{"compound": "Si", "system": "Co_{i}, charge +1, spin 1, about Td symmetry, nucleus: Si with 4 Si at 2.35 to 2.36 Å, 4.78 Å from the atom with the most spin, mean of 4 alike", "method": "HSE06", "remark": "the isotropic part lacks core polarization", "isotropic hyperfine interaction with the ²⁹Si nucleus [MHz]": 2.61, "anisotropic ²⁹Si hyperfine constant b (A∥ = a + 2b) [MHz]": 0.04}